DFT results

AM05 gives a substitutional Ga atom in BC8 Si (1 out of 32) (remark: doubtful: it includes the strain energy of another functional's geometry) an energy of substitution of 0.31 eV.